Calculated properties

According to r²SCAN, monoclinic ZnCu2SiTe2S2 (space group #5) has an average on-site IFC (Cu) of 65 N/m, an average on-site IFC (Zn) of 84 N/m, an average on-site IFC (Si) of 213 N/m, an average on-site IFC (Te) of 142 N/m and an average on-site IFC (S) of 151 N/m.
At the r²SCAN level, monoclinic BiAsO3 (space group #14) shows an average on-site IFC (Bi) of 182 N/m, an average on-site IFC (As) of 428 N/m and an average on-site IFC (O) of 189 N/m.
According to r²SCAN, monoclinic OsSbSe (space group #14) has an average on-site IFC (Os) of 312 N/m, an average on-site IFC (Sb) of 207 N/m and an average on-site IFC (Se) of 221 N/m.
According to r²SCAN, ordered inverse spinel SnMg2O4 (space group #91) has an average on-site IFC (Mg) of 181 N/m, an average on-site IFC (Sn) of 462 N/m and an average on-site IFC (O) of 217 N/m.
At the r²SCAN level, rhombohedral PtAg6F12 (space group #148) shows an average on-site IFC (Ag) of 96 N/m, an average on-site IFC (Pt) of 807 N/m and an average on-site IFC (F) of 92 N/m.
According to r²SCAN+U, orthorhombic MoInZnO4 (space group #74) has an average on-site IFC (Zn) of 136 N/m, an average on-site IFC (In) of 290 N/m, an average on-site IFC (Mo) of 364 N/m and an average on-site IFC (O) of 195 N/m.
At the r²SCAN+U level, monoclinic Fe3O16P2 (space group #12) shows an average on-site IFC (Fe) of 205 N/m, an average on-site IFC (P) of 917 N/m and an average on-site IFC (O) of 304 N/m.
At the r²SCAN level, orthorhombic TiHfO4 (space group #18) shows an average on-site IFC (Hf) of 373 N/m, an average on-site IFC (Ti) of 297 N/m and an average on-site IFC (O) of 213 N/m.
According to r²SCAN, LaAlO3 (space group Cmcm) has an average on-site IFC (La) of 185 N/m, an average on-site IFC (Al) of 476 N/m and an average on-site IFC (O) of 226 N/m.
According to r²SCAN, tetragonal AlCo2Ta2Sb (space group #122) has an average on-site IFC (Ta) of 247 N/m, an average on-site IFC (Co) of 229 N/m, an average on-site IFC (Al) of 164 N/m and an average on-site IFC (Sb) of 244 N/m.
According to r²SCAN+U, rhombohedral VY3O6 (space group #148) has an average on-site IFC (Y) of 255 N/m, an average on-site IFC (V) of 284 N/m and an average on-site IFC (O) of 168 N/m.
At the r²SCAN level, monoclinic SnCr5Se8 (space group #8) shows an average on-site IFC (Cr) of 143 N/m, an average on-site IFC (Sn) of 25 N/m and an average on-site IFC (Se) of 112 N/m.